Computed values

Task: estimate the LAK result for anti-ReO3 cuprous nitride ((001)-plane biaxial strain: +2.25%).
Answer: calculated smallest direct gap 1.238 eV
In the lab, Cu3N (Pm-3m) shows a smallest direct gap of 1.9 eV (direct Tauc gap, N-rich film sputtered in N2+Ar at 5.0 Pa, surface oxidised, transmission).

Q: What does evGW0@r²SCAN give for AlGaNAs in Cc (at the lattice parameters of GaAlNP)?
A: The calculated smallest direct gap is 2.193 eV.

Task: estimate the GLLB-SC result for ordered AgBTe<sub>0.5</sub>SSe<sub>0.5</sub> in C2 ((001)-plane biaxial strain: +1.2%).
Answer: calculated smallest direct gap 2.254 eV

Q: What does GLLB-SC give for CaMgTe2 in R-3m (-3.6% biaxial strain in the (0001) plane)?
A: The calculated smallest direct gap is 3.755 eV.